Computed values

Formula; Symmetry; Case; Method; Result
orthorhombic SbAsTe3; Pnma, no. 62; 2D sheet, 1 layer thick; r²SCAN+D3(BJ); electron affinity 4.1 eV
Zr3Ti2Pt; Cmmm; -; DFT-PBEsol; formation energy -0.3 eV/atom